formula & case & method & remark & Arrhenius activation energy of molecular desorption (250 °C) [eV] & log10 of the rate constant of molecular desorption in s⁻¹ (150 °C) & log10 of the rate constant of molecular desorption in s⁻¹ (250 °C) & log10 of the rate constant of molecular desorption in s⁻¹ (350 °C) & log10 of the rate constant of molecular desorption in s⁻¹ (450 °C) \\
\hline
model SiOCH: methylated a-SiO2, 2.8 Si-CH3 nm⁻², 1.4 OH nm⁻² & triisobutylaluminium adsorbed, supercell area of 1.45 nm² & transition-state theory on rev-vdW-DF2//r2SCAN+rVV10 & not checked against measurements; crowded by its periodic images; one patch of a glass that a learned potential made; the slab may have a lower form & 1.05 & 7.4 & 9.9 & 11.5 & 12.6 \\